DFT results

Q: What does HSE06+D3(BJ) give for PtTa2S4Se2 in C2/m?
A: The V/N is 18.9 Å³/atom.

Task: estimate the DFT-HSE06 result for In$_{Ge}$ in GePt$_2$Y in Pnma, orthorhombic (1 in 8).
Answer: DOS near E$_F$ (about ±0.4 eV) 0.267 states/eV per atom

Q: What does DFT-HSE06 give for the (11-20) surface of RuNi in P3m1 (6.6 Å film)?
A: The computed band gap is 0.00 eV.

Q: What does DFT-HSE06 give for In$_3$Mn$_2$ in P4/m, tetragonal (remark: not the ground state)?
A: The DOS near E$_F$ (about ±0.4 eV) is 0.360 states/eV per atom, the spin polarisation near the Fermi level is -12.45 % and the largest on-site spin moment is 4.509 Bohr magnetons.